Simulation summary

TaWCN (space group R3m), on the lattice of TaNbCN / WC / density of states within about 0.2 eV of the Fermi energy: 0.321 states/eV per atom / avg. Fermi velocity v_F: 6.604 10⁵ m/s
CaYAl8 (space group Cmmm) / DFT (r2SCAN) / density of states within about 0.2 eV of the Fermi energy: 0.532 states/eV per atom
hexagonal RhPt (space group P-6m2), under 8 GPa / DFT (LDA) / density of states within about 0.2 eV of the Fermi energy: 1.865 states/eV per atom / avg. Fermi velocity v_F: 3.396 10⁵ m/s
trigonal MoNbN (space group P3m1), in the unit cell of TaNbN / r2SCAN+D3(BJ)-ATM+SOC / density of states within about 0.2 eV of the Fermi energy: 0.653 states/eV per atom / avg. Fermi velocity v_F: 5.372 10⁵ m/s
trigonal ZrTe2 (space group P-3m1), +1% (0001) biaxial strain / PBE+D3(BJ) / density of states within about 0.2 eV of the Fermi energy: 0.322 states/eV per atom / avg. Fermi velocity v_F: 5.142 10⁵ m/s / E_strain: 1.253 meV per atom / mean in-plane stress σ_∥ (positive = tensile): 0.844 GPa
tetragonal RuNiAl2 (space group P4/mmm) / DFT-PBEsol / density of states within about 0.2 eV of the Fermi energy: 0.347 states/eV per atom / avg. Fermi velocity v_F: 5.329 10⁵ m/s / modulus of rigidity (Hill average): 108.8 GPa / E_VRH: 274.6 GPa / C11: 303.7 GPa / C12: 140.4 GPa
CoCu2Al6 (space group I4/mmm), at 3 GPa / MS2 / density of states within about 0.2 eV of the Fermi energy: 0.409 states/eV per atom
C15 Be2Ta, under 9 GPa / DFT (r2SCAN) / density of states within about 0.2 eV of the Fermi energy: 0.533 states/eV per atom
Cu / DFT-PBEsol / density of states within about 0.2 eV of the Fermi energy: 0.299 states/eV per atom / avg. Fermi velocity v_F: 10.85 10⁵ m/s / modulus of rigidity (Hill average): 60.45 GPa / E_VRH: 161.9 GPa / ν_VRH: 0.339 / polycrystalline P-wave velocity: 5.164 km/s; vs experiment: shear modulus 48 GPa (polycrystal, 293 K), Young's modulus 117 GPa (fcc), Poisson's ratio 0.343 (A1 (fcc)), longitudinal speed of sound 4759 m/s (293 K)
V3SSe2Te3, two-dimensional (2D) nanosheet / rev-vdW-DF2 (remark: doubtful) / density of states within about 0.2 eV of the Fermi energy: 0.596 states/eV per atom
rhombohedral TaNbGe2 (space group R-3m) / DFT (r2SCAN) / density of states within about 0.2 eV of the Fermi energy: 0.617 states/eV per atom / avg. Fermi velocity v_F: 4.741 10⁵ m/s
monoclinic CuF2 (space group P21/c) / DFT-PBE (remark: not the ground state; doubtful) / density of states within about 0.2 eV of the Fermi energy: 0.215 states/eV per atom / DOS spin polarization near E_F: -87.06 %
TiVO4 (space group I-4m2), at 16 GPa / DFT (LDA) / density of states within about 0.2 eV of the Fermi energy: 0.452 states/eV per atom / DOS spin polarization near E_F: 62.61 % / largest local spin magnetic moment μ_spin: 0.632 Bohr magnetons
trigonal Ir2Ni (space group P-3m1) / vdW-DF-C09 / density of states within about 0.2 eV of the Fermi energy: 1.348 states/eV per atom / avg. Fermi velocity v_F: 3.833 10⁵ m/s
monoclinic Co3Cu2 (space group C2/m) / DFT-PBE / density of states within about 0.2 eV of the Fermi energy: 1.010 states/eV per atom / DOS spin polarization near E_F: -68.61 % / largest local spin magnetic moment μ_spin: 1.598 Bohr magnetons
EuGe2-type CaSi2 (space group P-3m1) / DFT-PBE / density of states within about 0.2 eV of the Fermi energy: 0.181 states/eV per atom / avg. Fermi velocity v_F: 6.355 10⁵ m/s